1. La4Cu (I4/m): r2SCAN meta-GGA mean imaginary dielectric constant ε₂ due to interband transitions at wavelengths of 800 to 2500 nm 47
2. YAu6Ga2 (C2/m): r2SCAN meta-GGA 4d-projected electron count per Y site in the occupied bands 2.1, occupied Y 4d band centre relative to EF -3.24 eV, 5d-projected electron count per Au site in the occupied bands 9.7, occupied Au 5d band centre relative to EF -4.80 eV, 4s-projected electron count per Ga site in the occupied bands 1.3, occupied Ga 4s band centre relative to EF -6.91 eV
3. RbClO2 (Cmcm): r2SCAN meta-GGA effective mass of electrons 1.30 m0
4. Sr4Ti3MoO12 (C2/m): r2SCAN+U mean local plus induced spin moment per Mo atom 2 μB
5. RbPa2Se5 (Immm): r2SCAN+rVV10 magnetic moment per atom 0.00 μ_B/atom
6. Ba6Y3Cu6Co3O22 (P2/m): r2SCAN+U 5p-projected electron count per Ba site in the occupied bands 5.9, occupied Ba 5p band centre relative to EF -11.00 eV, 4d-projected electron count per Y site in the occupied bands 1.2, occupied Y 4d band centre relative to EF -3.21 eV, 3d-projected electron count per Cu site in the occupied bands 9.2, occupied Cu 3d band centre relative to EF -3.78 eV
7. Y2CoIr3 (R-3m): r2SCAN meta-GGA maximum spin moment within an atomic sphere 1.74 μB
8. KAcTiS4 (P21/m): r2SCAN+rVV10 energy offset between the first and second valence bands 0.03 eV
9. LaTiRh2Al (I-4m2): r2SCAN meta-GGA Im ε_inter at ħω = 3 eV 17, Im ε_inter at ħω = 5 eV 8.7
10. TlAgPbCl4 (P21/m): r2SCAN+rVV10 principal EFG component Vzz at the Tl site -9.14 ×10²¹ V/m², thallium electric field gradient (EFG) asymmetry parameter 0.95, principal EFG component Vzz at the Ag site -6.90 ×10²¹ V/m², silver electric field gradient (EFG) asymmetry parameter 0.17, principal EFG component Vzz at the Pb site -11.1 ×10²¹ V/m², lead electric field gradient (EFG) asymmetry parameter 0.93
11. LiMg2Ga (Fm-3m): r2SCAN meta-GGA 4s-projected electron count per Ga site in the occupied bands 1.6, occupied Ga 4s band centre relative to EF -6.71 eV, 4p-projected electron count per Ga site in the occupied bands 4.0, occupied Ga 4p band centre relative to EF -2.58 eV
12. Gd3MoO7 (Pnma): r2SCAN+U m*_DOS (electrons) 2.4 m0, effective density of states in the conduction band at 300 K 9.2e+19 per cm³, ΔE to next CB (same spin) 0.00 eV, exchange splitting between the conduction band minima of the two spin channels 0.41 eV, hole effective mass mh* 3.2 m0, DOS effective mass m*_DOS (holes) 7.0 m0
13. TlPbGaF6 (P312): r2SCAN meta-GGA effective mass of electrons 2.00 m0
14. FeB-type LaCu: r2SCAN meta-GGA elastic tensor component C11 71.5 GPa, elastic tensor component C12 33.9 GPa, elastic tensor component C13 55.1 GPa, elastic tensor component C22 83.7 GPa, elastic tensor component C23 32.7 GPa, elastic tensor component C33 79.9 GPa
15. SrMoAsO6 (P312): r2SCAN+U energy above the convex hull 72 meV/atom, theoretical density 4.88 g/cc
16. Sr3ZnAl4 (Pmmn): r2SCAN meta-GGA elastic tensor component C11 82.5 GPa, elastic tensor component C12 22.4 GPa, elastic tensor component C13 18.6 GPa, elastic tensor component C22 57.1 GPa, elastic tensor component C23 12.9 GPa, elastic tensor component C33 106 GPa
17. Mg2O(SO4) (C2/m): HSE06 hybrid DFT calculated lowest direct bandgap 6.51 eV, calculated band gap including spin-orbit coupling 6.51 eV
18. CaGeO3 perovskite (Pnma): r2SCAN meta-GGA 4s-projected electron count per Ge site in the occupied bands 0.6, mean energy of the filled germanium 4s states measured from the valence band edge -7.92 eV, 4p-projected electron count per Ge site in the occupied bands 1.0, mean energy of the filled germanium 4p states measured from the valence band edge -4.86 eV, 2p-projected electron count per O site in the occupied bands 5.2, mean energy of the filled oxygen 2p states measured from the valence band edge -2.18 eV
19. Y4Mg3Co2 (P2/m): r2SCAN meta-GGA magnetic moment per atom 0.00 μ_B/atom
20. Y2Pd2Sn (C2/c): r2SCAN meta-GGA unscreened Drude ħω_p 2.23 eV, unscreened plasma energy (minimum over polarisation directions) 1.86 eV, lowest-energy plasmon 12.48 eV, quasi-static Q_LSPR (−ε1/ε2) at 633 nm 0.29, αs (opaque sample) 44 %, visible transmittance T_vis at a film thickness of 10 nm 34 %
21. ordered In0.5Ga0.5Sb (I-42d): r2SCAN+rVV10 effective mass of electrons 0.02 m0 [experiment: In0.5Ga0.5Sb (alloy, F-43m): electron mass = 0.05 m_e (polycrystal, 4.3e+18 carriers per cm³, 300 K, n-type, infrared reflectivity)]
22. ordered Sr0.5Ca0.5F2 (I41/amd): r2SCAN meta-GGA heat of formation -4.23 eV per atom
23. Gd2ThP3 (Immm): r2SCAN meta-GGA magnetic moment per atom 0.00 μ_B/atom
24. hexagonal La2O3: r2SCAN meta-GGA B/G 2.86, speed of sound (longitudinal) 5.21 km s⁻¹, transverse sound velocity 2.55 km s⁻¹, vm 2.86 km s⁻¹, θ_Debye 335 K, minimum lattice contribution to the thermal conductivity 0.89 W/m·K [experiment: Debye temperature = 433 K]
25. ordered Ti2Ga2.5Al0.5 (P4/m): r2SCAN meta-GGA (remark: metallic, and in good metals electrons carry most of the heat) B/G 1.45, speed of sound (longitudinal) 6.15 km s⁻¹, transverse sound velocity 3.68 km s⁻¹, vm 4.07 km s⁻¹, θ_Debye 485 K, minimum lattice contribution to the thermal conductivity 1.2 W/m·K
26. CdGaF5·7H2O (P-1): r2SCAN meta-GGA band gap Eg neglecting spin-orbit coupling (r2SCAN) 5.28 eV
27. BaIn2ZrCl8 (P2/m): r2SCAN+rVV10 hole mass 15° off the ab-plane normal 0.65 m0, hole effective mass along b 1.4 m0, hole effective mass at 15° from the a axis 2.4 m0
28. Hf3MnAl3Si2 (P-62m): r2SCAN meta-GGA DOS(EF) 0.39 per eV per atom
29. Sc6MnSn2 (P-62m): r2SCAN meta-GGA mean Bader effective charge QB of Sc 1.29 e, mean Bader effective charge QB of Mn -3.11 e, mean Bader effective charge QB of Sn -2.33 e
30. Hf3Mn2Cu (P4/mmm): r2SCAN meta-GGA mean atoms-in-molecules (AIM) basin volume for Hf 16.6 Å3, mean atoms-in-molecules (AIM) basin volume for Mn 18.7 Å3, mean atoms-in-molecules (AIM) basin volume for Cu 18.3 Å3
31. TlCr(SO4)2 (P-3): HSE06 hybrid DFT highest Cr on-site moment magnitude within atom-centered spheres 2.47 μB
32. KTl2InBr6 (R-3): r2SCAN+rVV10 3p-projected electron count per K site in the occupied bands 6.0, mean energy of the filled potassium 3p states measured from the valence band edge -12.17 eV, 6s-projected electron count per Tl site in the occupied bands 2.0, mean energy of the filled thallium 6s states measured from the valence band edge -3.26 eV, 6p-projected electron count per Tl site in the occupied bands 0.7, 5s-projected electron count per In site in the occupied bands 0.9